Simulation summary

formula & space group & functional & ρ$_{calc}$ [g cm⁻³] & energy above the convex hull of competing phases [meV atom⁻¹] & energy of cohesion [eV atom⁻¹] \\
\hline
Ga$_2$CS & I$\bar{4}$2d & r2SCAN meta-GGA & 4.83 & 117 & 4.33 \\